With HSE, we obtain for a C dangling bond (backed by three Si) with added OH near the interface of SiO2 on the polar faces of 4H-SiC (0.9 Å into the 4H-SiC from interface 2, the C face, (000-1), of 4H-SiC against SiO2) (remark: one site in one model; the site was built around H, so may be tight; a lower structure may be missing; not checked against measurements) a passivation reaction energy (negative if exothermic) exchanging atoms with O2 molecules and H2 molecules (Fermi level at mid-gap of 4H-SiC) of -2.83 eV and a passivation reaction energy (negative if exothermic) from H2O, releasing 1/2 H2 (Fermi level at mid-gap of 4H-SiC) of -0.21 eV. Calculations on the gas-phase dissociative ionization e⁻ + HfCpH3 → HfH3⁺ + Cp + 2 e⁻ with B2GP-PLYP-D3(BJ)//ωB97X-D3(BJ) (remark: not checked against measurements) yield a thermochemical threshold energy at 0 K of 12.43 eV. With r²SCAN, we obtain for interstitial H in a non-crystalline In-Ga-Zn mixed oxide (In:Ga:Zn = 1:3:2 by moles of metal) (q = +1, hydroxyl, r(O–Ga) = 1.92 Å, r(O–In) = 2.18 Å, r(H···O) = 2.0 Å for the next-nearest O) (remark: a learned potential made the glass; this method's wavenumbers just missed their lab check) a harmonic O-H stretch wavenumber of 3454 cm-1, a O-H bond length of 0.980 Å and a Bader charge of H of 0.61 e. Calculations on an O atom (neighbours Ga at 1.84 Å (which has 4 O), In at 2.09 Å (6 O), In at 2.13 Å (5 O); 2.52 Å from the defect) at an O vacancy holding one H (charge +1; as H on metal; the missing O was bonded to 1 In and 2 Ga; nearest metals Ga at 1.7 Å, In at 2.2 Å, Ga at 2.4 Å, Ga at 2.7 Å and Ga at 3.5 Å) in amorphous ternary oxide containing indium and gallium in a mole ratio of 3 to 1 with LAK on r²SCAN geometries (remark: such values missed their lab check; a learned potential made the glass) yield a quadrupole coupling C_Q of ¹⁷O of 4.62 MHz and a field-gradient asymmetry η of 0.42. With RPBE//r²SCAN+rVV10, we obtain for an inhibitor layer of acetic acid (bound by AcOH → C2H3O2* + ½ H2) on clean Cu(111) (cell footprint 1.48 nm²) (remark: r2SCAN+rVV10 missed its lab check on layers' densities and losses) a reaction energy per added molecule (from 4.7 to 5.4 per nm²) of 0.40 eV, a reaction energy per added molecule (from 5.4 to 6.1 per nm²) of 0.88 eV, a reaction energy per added molecule (from 6.1 to 6.7 per nm²) of 1.53 eV and a reaction energy per added molecule (from 6.7 to 7.4 per nm²) of 3.02 eV. With HSE, we obtain for diffusion of boron-site aluminum via boron vacancies in BN (space group F-43m, no. 216) (path: the lowest for long-range travel, charge -3) (remark: a rival form or path lies close; not checked against measurements) a lowest principal value of the saddle's elastic dipole less the ground state's orientation average (positive if it expands the crystal) of -8.6 eV, a middle principal value of the saddle's elastic dipole less the ground state's orientation average (positive if it expands the crystal) of -4.8 eV and a highest principal value of the saddle's elastic dipole less the ground state's orientation average (positive if it expands the crystal) of 14.8 eV. Calculations on the transformation of CH3C(O)OOH plus SnH3(SiH3) into CH3COOH plus SnH3(OSiH3) under aqueous conditions (1 M in pure H2O, no dissociation, no explicit solvent waters) with r²SCAN-D4/SMD//B3LYP-D4 (remark: checked against only a few measurements) yield a Gibbs energy of reaction at 25 °C of -406.8 kJ/mol. Calculations on the aqueous cleavage of the Si-N bond of Si(NH2)3-NHSiH3 (a cluster model of silicon nitride) by acid hydrolysis with H3O⁺ (3 further explicit waters, etchant at 1 mol/L, associative path) with ωB97M-V/C-PCM//B3LYP-D4 (remark: this method missed its lab check; in ωB97M-V/SMD it lies below a neighboring minimum, so is no barrier from that side) yield a Gibbs energy of the fifth transition state relative to the separated reactants (H transfer, 25 °C) of -54.6 kJ/mol. Calculations on the (Vac(O) + H(i)) complex in wurtzite ZnO (N↑ − N↓ equivalent to 0 μB at q = +3 and 1 μB at q = +2, higher-lying local minimum at q = +2) with r²SCAN (remark: one charge is never the lowest (negative U); the pair isn't bound at some charges; from an extrapolated curve; such values missed their lab check) yield a relaxation energy (charge +2, from the geometry of charge +3) of 0.70 eV and a Huang Rhys factor (charge +2, from the geometry of charge +3) of 43. With harmonic transition-state theory on r²SCAN+rVV10//rev-vdW-DF2, we obtain for loss of one H atom from adsorbed CH3CH2CHC to the surface, forming CH3CHCHC* and H*, on Si-terminated WSi2(112) in the tetragonal phase (remark: the same calculation in rev-vdW-DF2 missed its lab check on barriers) a log10 of the forward rate constant in s⁻¹ (200 °C) of 8.7, a log10 of the forward rate constant in s⁻¹ (300 °C) of 9.5, a log10 of the forward rate constant in s⁻¹ (400 °C) of 10.0 and a log10 of the backward rate constant in s⁻¹ (300 °C, per site at unit coverages) of 2.1. Calculations on the gas-phase reaction ScCl3(NH3) → ScCl3 + NH3 with ωB97M(2)//PBE0-D3(BJ) (remark: not checked against measurements) yield a bond dissociation enthalpy at 298 K of 155.8 kJ/mol. Calculations on B-N bond breaking by H3PO4(aq) in SiBN modeled as a B(OH)2-NHSiH3 cluster (1 M etchant, 3 more waters treated explicitly, associative channel) with ωB97M-V/C-PCM//B3LYP-D4 (remark: this method missed its lab check) yield a Gibbs energy of the reactant complex relative to the separated reactants (25 °C) of 18.1 kJ/mol, a Gibbs energy of the first transition state relative to the separated reactants (B-O forms, 25 °C) of 53.8 kJ/mol, a Gibbs energy of the intermediate relative to the separated reactants (adduct, 25 °C) of 6.9 kJ/mol, a Gibbs energy of the second transition state relative to the separated reactants (B-N breaks, 25 °C) of 24.5 kJ/mol and a Gibbs energy of the product complex relative to the separated reactants (25 °C) of -2.9 kJ/mol. Calculations on the reaction IiPr → C9H15N2* + H* (by C-H scission; IiPr = 1,3-diisopropylimidazol-2-ylidene) on bare Mo(110) (1.12 nm² cell, gas at 10 Pa) with transition-state theory on r²SCAN+rVV10 (remark: this method missed its lab check on sticking probabilities) yield a Arrhenius activation energy of the reaction from the adsorbed state (250 °C) of 0.63 eV, a log10 of the prefactor of the reaction from the adsorbed state in s⁻¹ (250 °C) of 12.4, a log10 of the rate constant of the reaction from the adsorbed state in s⁻¹ (250 °C) of 6.3, a log10 of the reverse rate constant in s⁻¹ (250 °C) of 1.4 and a log10 of the reaction probability per collision (250 °C) of 0.0. Calculations on the gas-phase dissociation SnCl3(NMe2) → SnCl3 + NMe2 with r²SCAN-D4//ωB97X-D3(BJ) (remark: not checked against measurements) yield a bond dissociation energy at 0 K of 2.17 eV. With HSE, we obtain for V_O–H complex near the a-SiO2/a-InGaZnO4 interface, model 2 (in the amorphous SiO2, 5.7 Å away from interface 2) (remark: one site in one model) a net spin moment (charge state +1) of 0.00 μB, a length of the H atom's shortest bond, to Si (charge state +1) of 1.466 Å and an intrinsic atomic orbital (IAO) charge of the H atom (charge state +1) of -0.16 e. Calculations on N on O's site next to Zn on Ga's site in InGaZnO4 (space group P2/m) (Ga and Zn ordered in rows, charge +3, spin 1/2, on the O site with 1 Ga and 3 In at a mean 2.15 Å, about C1 symmetry, nucleus: In with 5 O at 2.05 to 2.27 Å and 1 N at 2.28 Å, 2.28 Å from the atom with the most spin) with HSE yield a quadrupole coupling eQVzz/h of ¹¹⁵In of 149 MHz, a field-gradient asymmetry η of 0.84, a net spin on the atom (in its Voronoi cell) of 0.009 electrons, a net s spin on the atom (in its PAW sphere) of 0.002 electrons, a net p spin on the atom (in its PAW sphere) of 0.005 electrons and a net d spin on the atom (in its PAW sphere) of 0.005 electrons. With rev-vdW-DF2, we obtain for the band of the Si-O stretch of OH bonded to Si (mixed with the bend of OH bonded to Si; motion of the slab's own bonds; 4 modes per cell) at the reacting site before the step O-H* + SiH2I2 → O-SiH2I* + HI on α-cristobalite SiO2(101) surface with 4.9 single silanol groups per nm² (cell covering 1.6 square nanometres) (remark: such values missed their lab check in r2SCAN+rVV10) a harmonic wavenumber (intensity-weighted mean) of 893 cm-1. Calculations on the (Al(Ti) + H(i)) complex in anatase (TiO2) (charge 0, atom: O with 1 H at 0.98 Å, 1 Al at 1.96 Å and 2 Ti at 2.10 to 2.22 Å, 1.0 Å from the defect) with HSE06 ΔSCF on r²SCAN geometries (remark: such values missed their lab check) yield a core-level O 1s binding-energy shift (relative to the perfect crystal) of 1.79 eV. With rev-vdW-DF2//r²SCAN+rVV10, we obtain for the reaction [C4H10O3Si]H* + MoO2Cl2 → [C4H10O3Si]MoO2Cl* + HCl at a full inhibitor layer of butyltrihydroxysilane (bound by Si(nBu)(OH)3 + OH* → SiC4H11O3* + H2O; 3.6 per nm²) on a-Al2O3 (7.2 OH/nm²) (cell footprint 1.11 nm²) (remark: not checked against measurements; an unconfirmed saddle; one patch of a glass that a learned potential made; the slab has a lower form) a transition-state energy (relative to the separated reactants) of 0.36 eV and an activation barrier (from the adsorbed state) of 0.80 eV. Calculations on the RhF6/Si2H6 thermal ALD process for RhSi on Si-terminated RhSi(011) (MnP type, b < a < c setting) (doses: 10 Pa for 2 s then 100 Pa for 10 s, with 5 s purges) with a mean-field microkinetic model on rev-vdW-DF2 (worse than guessing on published processes) (remark: this model missed its lab check; some by-products' volatility is assumed; saturation is unsure, as dense layers rebuild the surface; self-limited growth; the amount may depend on the film's assumed reach; the outcome rests on a by-product's vapour pressure, which is very unsure) yield a net Rh growth per cycle (100 °C) of 6.2 atoms/nm² and a net Si growth per cycle (100 °C) of 8.2 atoms/nm². Calculations on SiH(CH3)2* dissociation into SiHCH3* and CH3* on Ru(0001) with RPBE//rev-vdW-DF2 yield an activation barrier from the adsorbed reactant of 0.45 eV. With PBE0-D3(BJ)/SMD//B3LYP-D4, we obtain for the aqueous cleavage of the Si-O bond of SiF3-OSO2OH (a cluster model of SiO2 in sulfuric acid) by water (associative pathway in pure water, 3 extra explicit H2O) (remark: this method missed its lab check; the change with temperature is unreliable) a log10 of the Eyring rate per bond in s⁻¹ (80 °C, in pure water) of 10.3 and a log10 of the Eyring rate per bond in s⁻¹ (160 °C, in pure water) of 10.7. Calculations on gaseous Rh(acac) (name: (acetylacetonato)rhodium) with ωB97X-D3(BJ) (remark: a ground state's spin is unsure) yield a zero-point energy of 3.082 eV. Calculations on a Cl atom (bonded to Hf of the surface) of reacted MoO2Cl2 (split into ClMoO2 (on Hf and O) and Cl (on Hf)) on amorphous HfO2 with 6.7 F per nm² (coverage 0.84 per nm²) with r²SCAN+rVV10 (remark: one small patch, and a learned potential made the glass; the surface is metastable, as it has a lower form; other products may be lower) yield a bond length Cl-Hf (to the surface) of 2.46 Å and a height above the adsorbate-free surface's top heavy atom of -1.2 Å. Calculations on an isolated pair of neutral In and Cs atoms (lowest electronic state found, relative to the separate atoms) with scalar-relativistic ωB97M-V (remark: not checked against measurements) yield an interaction energy (1.4 Å apart) of 64.09 eV, an interaction energy (1.5 Å apart) of 45.25 eV, an interaction energy (1.6 Å apart) of 32.21 eV, an interaction energy (1.8 Å apart) of 16.50 eV, an interaction energy (2 Å apart) of 8.474 eV and an interaction energy (2.2 Å apart) of 4.257 eV. Calculations on Zn substituting for Sc at the Σ5 (210)[001] symmetric tilt grain boundary in L12 Al3Sc (2.68 solute atoms per nm²) with r²SCAN + Landauer transport (remark: this method missed its lab check on pure metals' clean boundaries; may not be converged) yield a specific resistance added to the clean boundary's of 0.57 fΩ m², a specific resistance of 2.10 fΩ m², a mean electron reflection probability of 54.8 % and a Landauer conductance per area of 0.2604 ×10¹⁵ S/m². With RPBE//r²SCAN+rVV10, we obtain for the ligand transfer O* + NbF5 → O-NbF4* + F*, which hands F to a top Mg atom (originally bonded to 5 O) on clean (100) surface of MgO (simulation cell with a 1.41 nm² cross-section parallel to the surface) (remark: not checked against measurements; other bonds change too) a reaction energy (from the separated reactants to the product, at the best site found) of -2.35 eV. Calculations on the reaction SiCl2(g) + H* → SiHCl2* (insertion in a surface bond) at a surface Si atom at a step's edge on vicinal 4H-SiC(000-1) surface with bilayer steps and H termination (cell cross-section 2.62 nm² parallel to the surface) with RPBE//r²SCAN+rVV10 (remark: not checked against measurements) yield an adsorption energy before reaction (negative if bound) of -0.07 eV and a reaction energy (from the separated reactants to the product) of -0.78 eV. Calculations on the gas-phase ligand exchange Al(CH3)2Cl + Si2H6 → AlH(CH3)2 + SiH3SiH2Cl with r²SCAN-D4//ωB97X-D3(BJ) (remark: not checked against measurements; the saddle lies below the separated products) yield an activation enthalpy at 298 K (from separated reactants, singlet path) of 69.7 kJ/mol. With binary-encounter-Bethe (BEB) theory on Hartree-Fock orbitals with an ωB97M-V threshold, we obtain for gaseous CF2ClI (name: chlorodifluoroiodomethane) (remark: not checked against measurements) a total electron-impact ionization cross section at 12 eV of 0.503 Å², a total electron-impact ionization cross section at 15 eV of 1.74 Å², a total electron-impact ionization cross section at 20 eV of 3.90 Å², a total electron-impact ionization cross section at 30 eV of 7.11 Å², a total electron-impact ionization cross section at 50 eV of 9.90 Å² and a total electron-impact ionization cross section at 70 eV of 10.6 Å². Calculations on gaseous Co(O)H2 (name: dihydridooxocobalt) with binary-encounter-Bethe (BEB) theory on Hartree-Fock orbitals with an ωB97M-V threshold (remark: not checked against measurements; Hartree-Fock's electronic state may differ from DFT's; a species has a lower, rearranged form) yield a total electron-impact ionization cross section at 70 eV of 4.82 Å², a total electron-impact ionization cross section at 100 eV of 4.97 Å², a total electron-impact ionization cross section at 200 eV of 4.45 Å², a total electron-impact ionization cross section at 500 eV of 2.97 Å² and a total electron-impact ionization cross section at 1000 eV of 1.91 Å². With rev-vdW-DF2 on r²SCAN+rVV10 geometries, we obtain for the reaction Si-N + NH3 → Si-NH2 + H-N of one molecule with one Si-N bond in amorphous silicon nitride with excess silicon and 13 at.% incorporated H (SiN:H, simulated as Si52N56H16) (average of 3 typical bonds) (remark: the same calculation in r2SCAN+rVV10 missed its lab check on reaction energies; the glass is a bond-switching model; many such bonds gave no path; at some sites the attacked bond doesn't fully break; at some sites it includes a lasting rearrangement of the glass) a reaction energy (from the free gas and the empty glass, negative if favourable) of 1.58 eV.